Formula & System & Method & Principal ¹³C hyperfine coupling constant of smallest magnitude [MHz] & ¹³C hyperfine principal value A2 (intermediate in magnitude) [MHz] & ¹³C hyperfine principal value Azz (largest in magnitude) [MHz] & Core-polarization contribution to the ¹³C isotropic hyperfine coupling constant [MHz] \\
\hline
cubic diamond (C) & Mn on a lattice site, charge 0, spin 1/2, about D2d symmetry, nucleus: C with 4 C at 1.54 to 1.55 Å, 2.96 Å from the atom with the most spin, mean of 4 alike & HSE06 & 0.75 & -1.79 & -2.10 & 0.15 \\